Simulation summary

crystal	space group	system	functional	minimum optical phonon frequency ω_min at the Γ point (imaginary modes negative) [cm^-1]
PdSrP	I41md, tetragonal	under uniaxial strain of -1.5% in the [100] direction	MACE-MPA-0 (machine-learned potential)	81.80
NiCu2Y6Mg3	Cmmm, orthorhombic	-1% (010) biaxial strain	PET-OMat-S (machine-learned potential)	68.54
ZnNiNa2O4	P2/m, monoclinic	-	r2SCAN	140.1
SnCu2Br6	R-3, rhombohedral	-	vdW-DF2	44.78